Calculated properties

HfNbC2 (R-3m) was studied in r2SCAN, where its volume-specific absorption cross-section σ_abs/V of a small sphere in H₂O (400–700 nm) equals 12 μm²/μm³ and its volume-specific absorption cross-section σ_abs/V of a small sphere in H₂O (700–1350 nm) equals 12 μm²/μm³. Ba₅Ca₄ (I4/mmm, No. 139) was studied in r2SCAN, where its density of states at the Fermi level equals 1.10 per eV per atom. Within r2SCAN+rVV10, C₈H₁₀Br₂CdN₆O₂ (P1̄, No. 2) is found to have a conduction-band effective mass at 7° from [101̄] of 5.0 m₀, an effective mass of electrons at an angle of 20° to the crystallographic a axis of 10 m₀ and a me* at 8° from the (010) plane normal of 18 m₀. Y₂AuGe₃ (Fmmm, No. 69) was studied in r2SCAN, where its average net Bader charge per Y atom equals 1.69 e, its average net Bader charge per Au atom equals -1.34 e and its average net Bader charge per Ge atom equals -0.68 e.